Calculated properties

Calculations on Pd3NiGe2Si2 in Pm, #6 (+1% biaxial strain in the (001) plane) with DFT (PBEsol) yield a volume of 14.7 Å³ per atom.